Within r2SCAN+rVV10, a free-standing (110)-cut membrane of rutile-structured GeO2 (P42/mnm) comprising 6 cationic layers (2x1 cell, bare film, Si-doped at 1 Ge sites, cell area 36 Å², dopants at the surface cation sites) (remark: not checked against measurements; the k-mesh can miss a band edge) is found to have an ionisation energy I for the face near the dopant sites of 8.16 eV, a VBM depth below the far-side vacuum level of 8.04 eV, an electron affinity (E_vac − EC), near-dopant face of 6.14 eV, an electron affinity (EA) at the face farther from the dopants of 6.01 eV and a computed band gap (counting any surface states) of 2.03 eV.

a free-standing (111) film of 6 cation layers cut from polar orthorhombic (Pca21) Hf0.5Zr0.5O2 (polar axis c, Hf and Zr in alternate planes, with 1 × (OH⁻ added on the positive face and H⁺ added on the negative face), doped with 2 N for O and 1 O vacancy per 45 Å² cell, dopants in the outermost cation layer at the polarization's negative face) was studied in r2SCAN+rVV10 (remark: not checked against measurements; includes a lasting rearrangement of the host; sensitive to the arrangement of H; the k-mesh can miss a band edge), where its ionization energy at the positive polar face equals 6.38 eV, its IE of the P⁻ face equals 6.04 eV, its electron affinity of the positive polar surface equals 2.60 eV, its electron affinity (EA) on the face with negative polarisation charge equals 2.26 eV and its computed band gap (counting any surface states) equals 3.78 eV.

a free-standing (001) film of 6 cation layers cut from polar orthorhombic (Pca21) Hf0.5Zr0.5O2 (polar axis c, Hf and Zr in alternate planes, 1×2 cell, with 2 × (OH⁻ added on the positive face and H⁺ added on the negative face), doped with 1 La for Hf and 1 F for O per 53 Å² cell, dopants in the middle layers) was studied in r2SCAN+rVV10 (remark: not checked against measurements; includes a lasting rearrangement of the host; sensitive to the arrangement of H; the k-mesh can miss a band edge), where its ionization energy at the positive polar face equals 6.80 eV, its IE of the P⁻ face equals 5.49 eV, its electron affinity of the positive polar surface equals 3.06 eV, its electron affinity (EA) on the face with negative polarisation charge equals 1.75 eV and its computed band gap (counting any surface states) equals 3.73 eV.

Within one-shot HSE06 on r2SCAN+rVV10 orbitals and geometries, a polar o-phase (Pca21) ZrO2 (001) film with 6 layers of metal ions and vacuum on both sides (polar c axis, 1×2 cell, 2 OH⁻ on the P+ face and 2 H⁺ on the P− face, 1 Be_Zr + 1 V_O per 53 Å² cell, Be in the outermost cation layer of the P− face) (remark: not checked against measurements; sensitive to the arrangement of H; the k-mesh can miss a band edge) is found to have an ionization energy at the positive polar face of 7.46 eV, an IE of the P⁻ face of 6.88 eV, an electron affinity of the positive polar surface of 2.22 eV, an electron affinity (EA) on the face with negative polarisation charge of 1.64 eV and a computed band gap (counting any surface states) of 5.24 eV.

a self-standing CeO2(100) film of 6 cationic layers derived from the bulk Fm-3m fluorite structure (surface oxygen replaced by fluorine (2 F per O), 1 O exchanged per side per 29 Å²) was studied in one-shot HSE06 on r2SCAN+rVV10 orbitals and geometries (remark: not checked against measurements; the k-mesh can miss a band edge), where its ionisation energy (mean of both faces) equals 8.48 eV.

a polar o-phase (Pca21) Hf0.5Zr0.5O2 (001) film with 6 layers of metal ions and vacuum on both sides (c polar axis, Hf and Zr ordered in alternate planes, 1×2 lateral cell, 2 pairs of OH⁻ (positive face) and H⁺ (negative face), 2 Nd at Hf sites plus 1 O vacancy per 53 Å² cell, dopants in the surface cation layer of the negative face) was studied in one-shot HSE06 on r2SCAN+rVV10 orbitals and geometries (remark: not checked against measurements; sensitive to the arrangement of H; the k-mesh can miss a band edge; 4f levels left out), where its ionization energy at the positive polar face equals 7.44 eV, its IE of the P⁻ face equals 6.09 eV, its electron affinity of the positive polar surface equals 2.27 eV, its electron affinity (EA) on the face with negative polarisation charge equals 0.92 eV and its computed band gap (counting any surface states) equals 5.18 eV.

Within one-shot HSE06 on r2SCAN+rVV10 orbitals and geometries, an M-phase (P21/c) Hf0.5Zr0.5O2 (-111) film with 6 layers of metal ions and vacuum on both sides (Hf and Zr in alternating planes, unpassivated surfaces, 2 In replacing Hf and 1 O vacancy per 44-Å² cell, dopants centrally placed) (remark: not checked against measurements; the k-mesh can miss a band edge) is found to have an ionization energy of the surface with the higher vacuum level of 7.62 eV, an E_vac − E_VBM at the surface with the lower E_vac of 7.50 eV, an electron affinity of the surface with the higher vacuum level of 3.22 eV, a depth of the conduction band minimum below the lower of the two surface vacuum levels of 3.11 eV and a computed band gap (counting any surface states) of 4.39 eV.

a freestanding ZrO2 membrane with (110) faces and 6 cation layers, derived from the tetragonal P42/nmc polymorph (nitrogen incorporated at both surfaces, 1 × (2 N replacing 3 O) per side in each 26 Å² surface cell, axes of the 3.6 × 3.6 × 5.2 Å cell) was studied in r2SCAN+rVV10 (remark: not checked against measurements; it may have no barrier to the lower form; only metastable; the k-mesh can miss a band edge), where its ionisation energy (mean of both faces) equals 6.77 eV, its electron affinity referenced to the mean vacuum level of the two surfaces equals 3.67 eV and its computed band gap (counting any surface states) equals 3.10 eV.

a polar o-phase (Pca21) HfO2 (010) film with 2 layers of metal ions and vacuum on both sides (polarization along c, fluorine substituted for oxygen 2:1 on both surfaces, 2 O replaced per surface per 26 Å² cell) was studied in HSE06 on r2SCAN+rVV10 geometries (remark: this method missed its lab check; it may have no barrier to the lower form; only metastable; the k-mesh can miss a band edge), where its depth of the bulk valence band maximum below the average of the two surface vacuum levels equals 10.95 eV.

a freestanding AlN thin film with (0001) orientation and 2 cation layers derived from the wurtzite structure (P63mc) (2×2 lateral cell of 33 Å², positive face decorated with OH⁻ and negative face with H⁺, 3 per face per cell) was studied in one-shot HSE06 on r2SCAN+rVV10 orbitals and geometries (remark: this method missed its lab check; it may have no barrier to the lower form; sensitive to the arrangement of H; only metastable; the k-mesh can miss a band edge), where its ionization energy from the bulk VBM at the positive polar surface equals 7.53 eV and its bulk-referenced ionization potential of the negatively polarized surface equals 5.40 eV.

a free-standing (100)-cut membrane of rutile-structured GeO2 (P42/mnm) comprising 6 cationic layers (2×2 slab, coverage of 3 H2O per 51 Å² on each face) was studied in r2SCAN+rVV10 (remark: the same calculation in HSE06 missed its lab check; sensitive to the arrangement of H; the k-mesh can miss a band edge), where its depth of the bulk valence band maximum below the average of the two surface vacuum levels equals 6.78 eV.

a polar o-phase (Pca21) ZrO2 (100) film with 6 layers of metal ions and vacuum on both sides (polar c axis, 1×2 surface cell (51 Å²), unpassivated, 2 Nd_Zr + 1 V_O per cell, Nd in the subsurface (second) cation layer) was studied in one-shot HSE06 on r2SCAN+rVV10 orbitals and geometries (remark: not checked against measurements; the k-mesh can miss a band edge; 4f levels left out), where its ionisation energy I for the face near the dopant sites equals 7.67 eV, its VBM depth below the far-side vacuum level equals 8.34 eV, its electron affinity (E_vac − EC), near-dopant face equals 2.92 eV, its electron affinity (EA) at the face farther from the dopants equals 3.59 eV and its computed band gap (counting any surface states) equals 4.75 eV.

Within one-shot HSE06 on r2SCAN+rVV10 orbitals and geometries, a free-standing (100) film of 6 cation layers cut from polar orthorhombic (Pca21) HfO2 (polar axis c, 1×2 cell, bare, doped with 1 La for Hf and 1 F for O per 51 Å² cell, dopants in the second cation layer) (remark: not checked against measurements; the k-mesh can miss a band edge) is found to have an ionisation energy I for the face near the dopant sites of 8.12 eV, a VBM depth below the far-side vacuum level of 8.44 eV, an electron affinity (E_vac − EC), near-dopant face of 2.72 eV, an electron affinity (EA) at the face farther from the dopants of 3.05 eV and a computed band gap (counting any surface states) of 5.40 eV.

a freestanding ZrO2 membrane with (101) faces and 6 cation layers, derived from the tetragonal P42/nmc polymorph (indexed on a 3.6 × 3.6 × 5.2 Å cell, with 2 H2O taken up on each face, doped with 1 Ti for Zr per 45 Å² cell, dopants in the middle layers) was studied in r2SCAN+rVV10 (remark: not checked against measurements; sensitive to the arrangement of H; the k-mesh can miss a band edge), where its ionisation energy (mean of both faces) equals 6.87 eV, its electron affinity referenced to the mean vacuum level of the two surfaces equals 3.13 eV and its computed band gap (counting any surface states) equals 3.74 eV.

a free-standing (111) film of 6 cation layers cut from polar orthorhombic (Pca21) ZrO2 (polar axis c, 1×2 cell, with 2 × (OH⁻ added on the positive face and H⁺ added on the negative face), doped with 2 Y for Zr and 1 O vacancy per 92 Å² cell, dopants in the middle layers) was studied in r2SCAN+rVV10 (remark: not checked against measurements; sensitive to the arrangement of H; the k-mesh can miss a band edge), where its ionization energy at the positive polar face equals 6.15 eV, its IE of the P⁻ face equals 6.24 eV, its electron affinity of the positive polar surface equals 2.07 eV, its electron affinity (EA) on the face with negative polarisation charge equals 2.16 eV and its computed band gap (counting any surface states) equals 4.08 eV.

the 6-cation-layer free-standing (001) slab of C2/m θ-Al2O3 (Miller indices based on a 11.8 × 2.9 × 5.6 Å unit cell, relaxed in-plane lattice constants, areas taken before relaxation, unpassivated) was studied in HSE06 on r2SCAN+rVV10 geometries (remark: this method missed its lab check; the k-mesh can miss a band edge), where its depth of the bulk valence band maximum below the average of the two surface vacuum levels equals 11.03 eV.

Within one-shot HSE06 on r2SCAN+rVV10 orbitals and geometries, a freestanding ZrO2 membrane with (101) faces and 6 cation layers, derived from the tetragonal P42/nmc polymorph ((hkl) on the 3.6 × 3.6 × 5.2 Å cell, no adsorbates, 1 Sn replacing Zr per 45 Å² in-plane cell, dopants in the first subsurface cation plane) (remark: not checked against measurements; the k-mesh can miss a band edge) is found to have an ionisation energy I for the face near the dopant sites of 7.88 eV, a VBM depth below the far-side vacuum level of 7.86 eV, an electron affinity (E_vac − EC), near-dopant face of 2.52 eV, an electron affinity (EA) at the face farther from the dopants of 2.50 eV and a computed band gap (counting any surface states) of 5.36 eV.